At the DFT (PBEsol) level, Hf3P4 (space group R-3m) (lattice parameters set to Th3P4 values) (remark: without LO-TO splitting) shows a highest zone-center phonon of 244 cm⁻¹. According to HSE06+BSE, Sr2GaO3H (space group I4mm) has a refractive index at 589 nm with excitons of 2.097. According to r2SCAN meta-GGA, MnIrPtAu (space group Pmmm) (on the lattice of TiIrPtAu) has a calculated band gap of 0.0 eV. According to r2SCAN meta-GGA, FePdCu2 (space group P4mm) has a calculated band gap of 0.0 eV. At the DFT (PBEsol) level, SrCaLi2P2 (space group P-3m1) shows an elastic Debye temperature of 458.6 K. At the DFT-LDA level, CuZn2WAs4 (space group I-42m) shows a density of states within about 0.2 eV of the Fermi level of 0.518 states/eV per atom. At the r2SCAN+rVV10 level, HfNbMn2 (space group P4/mmm) shows a formation energy of 0.0 eV per atom. According to DFT (PBEsol), HfZr2TiO8 (space group Pm) (+1% biaxial strain in the (001) plane) has a volume of 20 Å³ per atom.